Calculated properties

Calculations on V1 W1 (space group Pm-3m) with DFT (PBEsol) yield a V/N of 14.2 Å³ per atom.